SrAu8Zn4 (I4/mmm) was studied in r2SCAN meta-GGA, where its ΔHf equals -0.4 eV atom⁻¹.